Nb₂Os₃Sn₂ in R3m, uniaxial strain ∥ [0001]: -2% / DFT (r2SCAN) / median energy of optical excitations: 2.896 eV / elastic strain energy: 6.650 meV per atom / uniaxial tensile stress (negative in compression): -5.987 GPa